DFT (PBEsol) predicts that NiCu₂Sn₄ (C2/m) has a minimum optical phonon frequency ω_min at the Γ point (imaginary modes negative) of 73.76 cm-1.
DFT (PBEsol) gives ordered Sn₀.₂Ge₀.₈ (Imma) (remark: without LO-TO splitting) a highest optical phonon frequency at Γ of 266 cm-1.